{"formula": "anatase (titania)", "case": "uniaxially strained by +2.4% along [001], zero transverse strain", "xc": "PBEsol", "E_strained − E_unstrained [meV atom⁻¹]": 3.763, "σ (uniaxial, tension positive) [GPa]": 4.569}
{"formula": "zirconium dioxide", "sg": "No. 137", "case": "ε_[110] = +1%, uniaxial", "xc": "PET-OMat-S (machine-learned potential)", "E_strained − E_unstrained [meV atom⁻¹]": 1.352, "σ (uniaxial, tension positive) [GPa]": 3.782}
{"formula": "Hf3V2N5", "sg": "No. 166", "case": "ε_biax = +3% in the (0001) plane", "xc": "SevenNet-0 (machine-learned potential)", "E_strained − E_unstrained [meV atom⁻¹]": 17.55, "mean biaxial stress (tension positive) [GPa]": 9.291}
{"formula": "Ag7In3", "sg": "No. 156", "case": "ε_[0001] = +1.6%, uniaxial", "xc": "PBE", "remark": "doubtful: the k-mesh, or the interpolation on it, may be too coarse", "E_strained − E_unstrained [meV atom⁻¹]": 0.905, "σ (uniaxial, tension positive) [GPa]": 0.766}
{"formula": "BaCaTi2O6", "sg": "Amm2", "case": "+2% biaxial strain in the (001) plane", "xc": "PET-OMAD-S (machine-learned potential)", "E_strained − E_unstrained [meV atom⁻¹]": 9.805, "mean biaxial stress (tension positive) [GPa]": 6.289}
{"formula": "ScGaAl2P4", "sg": "No. 123", "case": "ε_biax = +3% in the (001) plane", "xc": "MACE-MPA-0 (machine-learned potential)", "E_strained − E_unstrained [meV atom⁻¹]": 18.15, "mean biaxial stress (tension positive) [GPa]": 5.100}
{"formula": "SnSiO4", "sg": "Cmmm", "case": "+0.5% biaxial strain in the (001) plane", "xc": "PET-OMAD-S (machine-learned potential)", "E_strained − E_unstrained [meV atom⁻¹]": 0.634, "mean biaxial stress (tension positive) [GPa]": 2.022}
{"formula": "β-Fe2PO5", "case": "ε_biax = +2% in the (001) plane", "xc": "MACE-MPA-0 (machine-learned potential)", "E_strained − E_unstrained [meV atom⁻¹]": 6.305, "mean biaxial stress (tension positive) [GPa]": 4.211}